adlayer of cod on Al/Cu-terminated η2-CuAl(001) (axes b < c < a), 1.23 nm² cell, cod: 1,5-cyclooctadiene; rev-vdW-DF2 (remark: not checked against measurements; a forced packing, past saturation); average chemisorption or physisorption energy per adsorbate at 4.1 per nm², negative if bound -0.27 eV
the gas-phase dissociative electron attachment e⁻ + CrO2H(NMe2) → Cr(O)H(NMe2)⁻ + O; B2GP-PLYP-D3(BJ)//ωB97X-D3(BJ) (remark: not checked against measurements; the double hybrid and the other functionals disagree); thermochemical threshold at 0 K 5.60 eV
hydroxylated monoclinic HfO2(001), with 7.6 bridging OH per nm², after replacing 1.9 OH per nm² by Br, 1.05 nm² cell; r2SCAN+rVV10 (remark: from a provisional projection); final-state average ICOHP of the unbroken back bonds to O of surface Hf atoms having 1 added Br neighbors -5.04 eV
amorphous In-Ga-Zn oxide (In:Ga:Zn = 1:1:2), O atom (bonded to 1 In, 1 Ga and 1 Zn at 1.88 to 2.14 Å), defect-free, quenched sample 8; HSE06 on r2SCAN geometries (remark: such values missed their lab check; a learned potential made the glass); ¹⁷O quadrupolar coupling constant C_Q 3.63 MHz
MgZnO$_{2}$, Pmc2₁ phase, with 12.5% of Mg replaced by Sn (2.6 × 10^21 cm^-3), non-SOC calculation, ordered alloy host at its undoped r2SCAN lattice constants, periodic neutral impurity array; HSE06 on r2SCAN geometries (remark: not checked against measurements; the host is distorted throughout the cell); ⟨E⟩ of the Sn p level in the conduction band w.r.t. the valence band top 6.22 eV; bottom of the Sn p level in the conduction band (above the valence band edge) 6.03 eV; upper bound of the Sn p resonance in the conduction band above the VBM 6.44 eV; Sn p-level occupancy in the conduction band 0.0 %; share on Sn of the Sn p level in the conduction band 32 %
wurtzite aluminum nitride (space group P6$_{3}$mc, #186), pair made of magnesium replacing aluminum and a nitrogen vacancy, charge +1, spin 1/2, about Cs symmetry, nucleus: Al with 4 N at 1.86 to 1.92 Å, 2.97 Å from the atom with the most spin, mean of 2 alike; HSE (remark: rough, as it's sensitive to the k-mesh; the isotropic part lacks core polarization); ²⁷Al principal hyperfine constant A$_{ii}$ (smallest in magnitude) 8.37 MHz; intermediate-magnitude principal value of the ²⁷Al hyperfine tensor 8.48 MHz; ²⁷Al principal hyperfine constant A$_{ii}$ (largest in magnitude) 10.3 MHz
SiH$_{2}$CH$_{3}$ adsorbed on the silicon-terminated (112) face of tetragonal WSi$_{2}$ already covered with 18.5 tungsten atoms per square nanometer, surface cell area 1.24 nm²; r2SCAN+rVV10//rev-vdW-DF2 (remark: the same calculation in rev-vdW-DF2 missed its lab check on clean surfaces; an adsorbed state may be short-lived; the layer is metastable); formation energy w.r.t. CH$_{4}$(g) + SiH$_{4}$(g) + H$_{2}$(g) -3.18 eV
rutile tin dioxide (space group P4$_{2}$/mnm, #136), pair made of nitrogen replacing oxygen and nitrogen replacing oxygen, charge 0, spin 1, about C2h symmetry, nucleus: O with 3 Sn at 2.06 to 2.07 Å, 2.93 Å from the atom with the most spin, mean of 4 alike; r2SCAN on HSE06 geometries (remark: in a test radical the isotropic part was over 25% off the all-electron value); ¹⁷O isotropic hyperfine coupling constant -1.46 MHz; anisotropic ¹⁷O hyperfine coupling constant b (A∥ = a + 2b) -1.47 MHz